Computed values

compound	case	theory	remark	result
amorphous SiO₂ surface bearing 4.1 OH groups per nm²	reaction O-H* + Mo(NMe2)4 → O-Mo(NMe2)3* + HNMe2 (Mo(NMe2)4 = tetrakis(dimethylamido)molybdenum) at a full inhibitor layer of (dimethylamino)trimethylsilane (bound by SiMe3(NMe2) + H* → SiC3H9* + C2H7N; 2.8 per nm²), less one molecule per cell,, 1.45 nm² surface unit cell, gas-phase pressure of 10 Pa	transition-state theory on rev-vdW-DF2//r2SCAN+rVV10	not checked against measurements; from a constrained structure, not a true saddle; its electronic state is in doubt; one patch of a glass that a learned potential made; the slab has a lower form; with estimated vibrations	log10 of the site-normalized net reaction rate in s⁻¹ at 150 °C, with competing channels neglected -11.5; log10 of the site-normalized net reaction rate in s⁻¹ at 250 °C, with competing channels neglected -10.3; log10 of the site-normalized net reaction rate in s⁻¹ at 350 °C, with competing channels neglected -9.4
intermediate complex in the ligand exchange HfF₄ + AlCl₃ → HfClF₃ + AlCl₂F in the gas phase	spin multiplicity 1, containing both the breaking and the forming bonds	ωB97M-V//ωB97X-D3(BJ)	not checked against measurements	enthalpy minus the summed enthalpies of the isolated reactants, all at 298 K -131.6 kJ mol⁻¹
(2×1)-reconstructed Si(100) surface with each dimer atom capped by a single F	etch step (*Si)2(*SiF)Si• + XeF2(g) → (*Si)2(*SiF)SiF + XeF(g) (the dangling bond taking F from XeF2), cell area 1.18 nm²	r2SCAN+rVV10	-	ZPE correction to E_ads (before reaction) 0.01 eV; zero-point energy correction to the reaction energy from separated reactants to separated products 0.00 eV
gaseous bis(1-dimethylamino-2-propoxo)nickel (Ni(dmap)2)	C atom (bonded to 2 H, N and C; one of 2 alike), molecule in isolation	PBEsol ΔSCF on r2SCAN+rVV10 geometries	its lab check passed, but lacked some of these elements	C 1s core-electron binding energy (CEBE) relative to vacuum after calibration to a single measured line 290.87 eV; C 1s binding energy shift relative to C bonded to 4 H in gas-phase CH₄ 0.03 eV